Q: What does transition-state theory on ωB97M-V//r2SCAN+rVV10 give for HfCl4 adsorbed on a full inhibitor layer of HCOOH (bound by HCOOH + OH* → CHO2* + H2O; 4.1 per nm²) on amorphous SiO2 with 4.1 OH per nm² (1.45 nm² cell) (remark: not checked against measurements; one patch of a glass that a learned potential made; the slab has a lower form; with estimated vibrations)?
A: The Arrhenius activation energy of molecular desorption (250 °C) is 1.39 eV, the log10 of the rate constant of molecular desorption in s⁻¹ (150 °C) is 1.4, the log10 of the rate constant of molecular desorption in s⁻¹ (250 °C) is 4.6 and the log10 of the rate constant of molecular desorption in s⁻¹ (350 °C) is 6.7.

Task: estimate the transition-state theory on ωB97M-V//r2SCAN+rVV10 result for H2O adsorbed on a full inhibitor layer of (dimethylamino)trimethylsilane (bound by SiMe3(NMe2) + H* → SiC3H9* + C2H7N; 2.0 per nm²) on β-Si3N4(0001) with 6.0 × 10¹⁴ cm⁻² OH and 6.0 × 10¹⁴ cm⁻² NH (1.50 nm² cell) (remark: r2SCAN+rVV10 missed its lab check on layers' densities and losses; the slab has a lower form).
Answer: Arrhenius activation energy of molecular desorption (250 °C) 0.29 eV, log10 of the rate constant of molecular desorption in s⁻¹ (150 °C) 12.3 and log10 of the rate constant of molecular desorption in s⁻¹ (250 °C) 13.0

Task: estimate the transition-state theory on optB88-vdW//r2SCAN+rVV10 result for MoCl5 adsorbed on a full inhibitor layer of aniline (bound by aniline + OH* → C6H6N* + H2O; 2.7 per nm²), less one molecule per cell, on amorphous MoO3, OH coverage 4.1 nm⁻² (native MoOx model) (1.46 nm² cell) (remark: not checked against measurements; one patch of a glass that a learned potential made; with estimated vibrations).
Answer: Arrhenius activation energy of molecular desorption (400 °C) 1.76 eV, log10 of the rate constant of molecular desorption in s⁻¹ (250 °C) 0.4, log10 of the rate constant of molecular desorption in s⁻¹ (400 °C) 4.2 and log10 of the rate constant of molecular desorption in s⁻¹ (550 °C) 6.6

Q: What does transition-state theory on optB88-vdW//r2SCAN+rVV10 give for HfI4 adsorbed on bare TiN(100) (1.16 nm² cell) (remark: not checked against measurements)?
A: The Arrhenius activation energy of molecular desorption (250 °C) is 3.48 eV, the log10 of the rate constant of molecular desorption in s⁻¹ (150 °C) is -23.0, the log10 of the rate constant of molecular desorption in s⁻¹ (250 °C) is -15.0, the log10 of the rate constant of molecular desorption in s⁻¹ (350 °C) is -9.6 and the log10 of the rate constant of molecular desorption in s⁻¹ (450 °C) is -5.8.

Task: estimate the transition-state theory on rev-vdW-DF2//r2SCAN+rVV10 result for dicarbonyl(cyclopentadienyl)cobalt adsorbed on Cu2O(100) slab with 5.6 bridge-bonded OH per nm² (native Cu oxide model) (1.43 nm² cell) (remark: not checked against measurements).
Answer: Arrhenius activation energy of molecular desorption (250 °C) 0.55 eV, log10 of the rate constant of molecular desorption in s⁻¹ (150 °C) 10.6, log10 of the rate constant of molecular desorption in s⁻¹ (250 °C) 11.9 and log10 of the rate constant of molecular desorption in s⁻¹ (350 °C) 12.7

Task: estimate the transition-state theory on rev-vdW-DF2//r2SCAN+rVV10 result for triethylaluminium adsorbed on bare ruthenium(0001) (1.01 nm² cell) (remark: this method missed its lab check on desorption).
Answer: Arrhenius activation energy of molecular desorption (250 °C) 2.44 eV, log10 of the rate constant of molecular desorption in s⁻¹ (150 °C) -9.5, log10 of the rate constant of molecular desorption in s⁻¹ (250 °C) -4.0, log10 of the rate constant of molecular desorption in s⁻¹ (350 °C) -0.2 and log10 of the rate constant of molecular desorption in s⁻¹ (450 °C) 2.5

Q: What does transition-state theory on rev-vdW-DF2//r2SCAN+rVV10 give for acetylacetone (enol) adsorbed on a-TiO2 slab with 4.1 surface OH per nm² (1.46 nm² cell) (remark: not checked against measurements; one patch of a glass that a learned potential made)?
A: The Arrhenius activation energy of molecular desorption (250 °C) is 0.87 eV, the log10 of the rate constant of molecular desorption in s⁻¹ (150 °C) is 8.1, the log10 of the rate constant of molecular desorption in s⁻¹ (250 °C) is 10.1, the log10 of the rate constant of molecular desorption in s⁻¹ (350 °C) is 11.4 and the log10 of the rate constant of molecular desorption in s⁻¹ (450 °C) is 12.3.

Q: What does transition-state theory on r2SCAN+rVV10 give for HfCl4 adsorbed on a full inhibitor layer of HCOOH (bound by HCOOH → CHO2* + ½ H2; 7.4 per nm²), less one molecule per cell, on bare tungsten(110) (1.48 nm² cell) (remark: not checked against measurements; with estimated vibrations)?
A: The Arrhenius activation energy of molecular desorption (250 °C) is 1.90 eV, the log10 of the prefactor of molecular desorption in s⁻¹ (250 °C) is 18.3, the log10 of the rate constant of molecular desorption in s⁻¹ (150 °C) is -4.3, the log10 of the rate constant of molecular desorption in s⁻¹ (250 °C) is 0.0 and the log10 of the rate constant of molecular desorption in s⁻¹ (350 °C) is 2.9.

Q: What does transition-state theory on rev-vdW-DF2//r2SCAN+rVV10 give for pivalic acid adsorbed on a-HfO2 slab with 6.7 surface OH per nm² (1.19 nm² cell) (remark: not checked against measurements; one patch of a glass that a learned potential made)?
A: The Arrhenius activation energy of molecular desorption (250 °C) is 1.28 eV, the log10 of the rate constant of molecular desorption in s⁻¹ (150 °C) is 2.9, the log10 of the rate constant of molecular desorption in s⁻¹ (250 °C) is 5.8, the log10 of the rate constant of molecular desorption in s⁻¹ (350 °C) is 7.8 and the log10 of the rate constant of molecular desorption in s⁻¹ (450 °C) is 9.2.

Task: estimate the transition-state theory on HSE06-D3(BJ)//r2SCAN+rVV10 result for GeH4 adsorbed on a-Si2N2O with NH2, OH and NH surface densities of 1.7, 3.4 and 3.4 nm⁻² (1.18 nm² cell) (remark: not checked against measurements; one patch of a glass that a learned potential made; the slab has a lower form).
Answer: Arrhenius activation energy of molecular desorption (250 °C) 0.24 eV, log10 of the rate constant of molecular desorption in s⁻¹ (150 °C) 11.4, log10 of the rate constant of molecular desorption in s⁻¹ (250 °C) 12.0, log10 of the rate constant of molecular desorption in s⁻¹ (350 °C) 12.3 and log10 of the rate constant of molecular desorption in s⁻¹ (450 °C) 12.5

Q: What does transition-state theory on optB88-vdW//r2SCAN+rVV10 give for tetrakis(dimethylamido)zirconium adsorbed on a full inhibitor layer of acetic acid (bound by AcOH → C2H3O2* + ½ H2; 6.7 per nm²), less one molecule per cell, on bare copper(111) (1.48 nm² cell) (remark: not checked against measurements; with estimated vibrations)?
A: The Arrhenius activation energy of molecular desorption (250 °C) is 0.88 eV, the log10 of the rate constant of molecular desorption in s⁻¹ (150 °C) is 8.5, the log10 of the rate constant of molecular desorption in s⁻¹ (250 °C) is 10.5 and the log10 of the rate constant of molecular desorption in s⁻¹ (350 °C) is 11.9.

Q: What does transition-state theory on optB88-vdW//r2SCAN+rVV10 give for MoO2Cl2 adsorbed on a full inhibitor layer of butylamine (bound by BuNH2 + OH* → C4H10N* + H2O; 3.6 per nm²) on a-Al2O3 slab with 7.2 surface OH per nm² (1.11 nm² cell) (remark: not checked against measurements; one patch of a glass that a learned potential made; the slab has a lower form; with estimated vibrations)?
A: The Arrhenius activation energy of molecular desorption (400 °C) is 0.98 eV, the log10 of the rate constant of molecular desorption in s⁻¹ (250 °C) is 8.3, the log10 of the rate constant of molecular desorption in s⁻¹ (400 °C) is 10.5 and the log10 of the rate constant of molecular desorption in s⁻¹ (550 °C) is 11.8.

Q: What does transition-state theory on optB88-vdW//r2SCAN+rVV10 give for tetrakis(tert-butoxo)hafnium adsorbed on hydroxylated m-ZrO2(-111) slab carrying 4.5 bridging OH per nm² (1.33 nm² cell) (remark: not checked against measurements; includes a rearrangement of the surface)?
A: The Arrhenius activation energy of molecular desorption (250 °C) is 2.55 eV, the log10 of the rate constant of molecular desorption in s⁻¹ (150 °C) is -5.8, the log10 of the rate constant of molecular desorption in s⁻¹ (250 °C) is 0.0, the log10 of the rate constant of molecular desorption in s⁻¹ (350 °C) is 3.9 and the log10 of the rate constant of molecular desorption in s⁻¹ (450 °C) is 6.8.

Task: estimate the transition-state theory on rev-vdW-DF2//r2SCAN+rVV10 result for Mo(CO)6 adsorbed on a full inhibitor layer of ethanol (bound by EtOH → C2H5O* + ½ H2; 5.9 per nm²), less one molecule per cell, on bare molybdenum(110) (1.54 nm² cell) (remark: not checked against measurements; the adsorbed molecule has taken so much charge that it has all but reacted; the inhibitors move aside, over an unknown barrier; the reference layer relaxed to a lower form; with estimated vibrations).
Answer: Arrhenius activation energy of molecular desorption (250 °C) 3.06 eV, log10 of the rate constant of molecular desorption in s⁻¹ (150 °C) -16.0, log10 of the rate constant of molecular desorption in s⁻¹ (250 °C) -9.0 and log10 of the rate constant of molecular desorption in s⁻¹ (350 °C) -4.2

Task: estimate the transition-state theory on r2SCAN+rVV10 result for butylphosphonic acid adsorbed on bare cubic TaN(100), distorted (1.54 nm² cell) (remark: not checked against measurements; a structure isn't fully relaxed; the adsorbed molecule has all but reacted; the ideal slab's distortion is peculiar to this cell).
Answer: Arrhenius activation energy of molecular desorption (250 °C) 2.69 eV, log10 of the prefactor of molecular desorption in s⁻¹ (250 °C) 20.6, log10 of the rate constant of molecular desorption in s⁻¹ (150 °C) -11.5, log10 of the rate constant of molecular desorption in s⁻¹ (250 °C) -5.3, log10 of the rate constant of molecular desorption in s⁻¹ (350 °C) -1.2 and log10 of the rate constant of molecular desorption in s⁻¹ (450 °C) 1.8

Task: estimate the transition-state theory on rev-vdW-DF2//r2SCAN+rVV10 result for tetrakis(dimethylamido)hafnium adsorbed on a full inhibitor layer of butanal (bound by butanal → C4H7O* + H*; 3.8 per nm²) on bare C54 TiSi2(001) surface (1.57 nm² cell) (remark: not checked against measurements; the inhibitors move aside, over an unknown barrier; the slab has a lower form; with estimated vibrations).
Answer: Arrhenius activation energy of molecular desorption (250 °C) 0.77 eV, log10 of the rate constant of molecular desorption in s⁻¹ (150 °C) 9.9, log10 of the rate constant of molecular desorption in s⁻¹ (250 °C) 11.7 and log10 of the rate constant of molecular desorption in s⁻¹ (350 °C) 12.9